DFT results

Ni_5 on TiN(111) with the next N plane completely substituted by O, lowest total energy among the structures sampled, no cluster-surface reaction; RPBE (remark: the same calculation in r2SCAN+rVV10 missed its lab check; an idealized termination); binding energy per atom against isolated adatoms (positive if bound) 0.68 eV; energy to detach one atom as an isolated adatom 0.69 eV; energy per atom relative to the bulk metal 1.54 eV; binding energy per atom against free atoms (positive if bound) 2.59 eV
Mo_3 cluster on a 1T-HfS2 monolayer, lowest total energy among the structures sampled, no cluster-surface reaction; rev-vdW-DF2 (remark: the same calculation in r2SCAN+rVV10 missed its lab check; rests on an intact structure that is metastable against reacting with the surface); binding energy per atom against isolated adatoms (positive if bound) 0.05 eV; energy to detach one atom as an isolated adatom 0.76 eV; energy per atom relative to the bulk metal 2.62 eV; binding energy per atom against free atoms (positive if bound) 4.14 eV
5-atom Cu cluster on bare bixbyite In2O3(111), lowest total energy among the structures sampled, no cluster-surface reaction; rev-vdW-DF2 (remark: the same calculation in r2SCAN+rVV10 missed its lab check); binding energy per atom against isolated adatoms (positive if bound) 0.02 eV; energy to detach one atom as an isolated adatom -0.23 eV; energy per atom relative to the bulk metal 0.89 eV; binding energy per atom against free atoms (positive if bound) 2.71 eV
a 2-atom Sb cluster on bare tetragonal W2N(001), of the β-Mo2N type, lowest form found, unreacted with the surface; RPBE (remark: the same calculation in r2SCAN+rVV10 missed its lab check; the surface is metastable, as it has a lower form); binding energy per atom against isolated adatoms (positive if bound) -1.05 eV; energy to detach one atom as an isolated adatom -2.09 eV; binding energy per atom against free atoms (positive if bound) 3.15 eV
Al(111)-supported Co2 cluster, lowest total energy among the structures sampled, no cluster-surface reaction; RPBE (remark: the same calculation in r2SCAN+rVV10 missed its lab check); binding energy per atom against isolated adatoms (positive if bound) 0.24 eV; energy to detach one atom as an isolated adatom 0.47 eV; energy per atom relative to the bulk metal 0.99 eV; binding energy per atom against free atoms (positive if bound) 3.36 eV
supported Rh_3 cluster on a single layer of MoTe2, lowest total energy among the structures sampled, no cluster-surface reaction; rev-vdW-DF2 (remark: the same calculation in r2SCAN+rVV10 missed its lab check; rests on an intact structure that is metastable against reacting with the surface); binding energy per atom against isolated adatoms (positive if bound) 0.42 eV; energy per atom relative to the bulk metal 2.32 eV; binding energy per atom against free atoms (positive if bound) 3.79 eV
cluster of 4 Mo atoms on a 1L h-BN sheet, lowest total energy among the structures sampled, no cluster-surface reaction; GGA-PBEsol (remark: the same calculation in r2SCAN+rVV10 missed its lab check); binding energy per atom against isolated adatoms (positive if bound) 3.35 eV; energy to detach one atom as an isolated adatom 4.74 eV; energy per atom relative to the bulk metal 3.62 eV; binding energy per atom against free atoms (positive if bound) 3.50 eV; energy to split into adsorbed clusters of 2 and 2 atoms 4.08 eV
W(110)-supported Ru5 cluster, lowest total energy among the structures sampled, no cluster-surface reaction; GGA-PBEsol (remark: the same calculation in r2SCAN+rVV10 missed its lab check); binding energy per atom against isolated adatoms (positive if bound) 0.09 eV; energy to detach one atom as an isolated adatom 0.10 eV; energy per atom relative to the bulk metal 0.15 eV; binding energy per atom against free atoms (positive if bound) 7.62 eV; energy to split into adsorbed clusters of 3 and 2 atoms 0.35 eV